At the harmonic transition-state theory on rev-vdW-DF2 level, CO2(ads) → CO(ads) + O(ads) on Mo(321) with a preadsorbed CO density of 9.0 nm⁻² (periodic surface cell of 1.11 square nanometres) (remark: this method missed its lab check on clean surfaces' barriers; the layer has a lower arrangement that the search missed; the barrier may be far too high, as the path may not begin at the reactant's lowest pose; the layer rearranges into a higher form than its reference, and a lower one may exist; the search may have missed a lower arrangement of the layer; any barrier to entering the layer is left out) shows a decadic logarithm of the reactive sticking coefficient at 300 °C in the absence of blocking by the layer of -0.1.
At the harmonic transition-state theory on r2SCAN+rVV10//rev-vdW-DF2 level, the reaction Ru(CH3)Cp(CO)2* → RuCp(CO)2* + CH3* on Ru(0001) precovered with 10.1 O per nm² (periodic surface cell of 1.59 square nanometres) (remark: the same calculation in rev-vdW-DF2 missed its lab check on clean surfaces' barriers; any barrier to entering the layer is left out; may be too fast, as any rise to the separated fragments isn't counted) shows a decadic logarithm of the reactive sticking coefficient at 300 °C in the absence of blocking by the layer of -3.3.
According to harmonic transition-state theory on r2SCAN+rVV10//rev-vdW-DF2, the reaction Rh(CH2CHCH2)(CO)2* → Rh(CH2CHCH)(CO)2* + H* on Rh(111) precovered with 7.9 O per nm² (1.01 nm² cell) (remark: the same calculation in rev-vdW-DF2 missed its lab check on clean surfaces' barriers; the barrier may be too high, as the path starts above the reactants' lowest state; the layer rearranges into a higher form than its reference, and a lower one may exist; the search may have missed a lower arrangement of the layer; the slab's lower magnetic state isn't used; may be too fast, as any rise to the separated fragments isn't counted) has a decadic logarithm of the reactive sticking coefficient at 300 °C in the absence of blocking by the layer of 0.0.